Simulation summary

According to GGA-PBEsol, the Li-Sc-Co-Ga compound LiScCo₂Ga₂ (space group No. 36) has a computed band gap of 0.00 eV. According to HSE, In5SnSb3Te (space group P1) has a computed band gap of 0.32 eV. According to HSE, LaSI (space group No. 186) has a computed band gap of 3.56 eV. According to r²SCAN, the Ni-Rh-Al compound NiRhAl₄ (space group No. 31) has a computed band gap of 0.00 eV.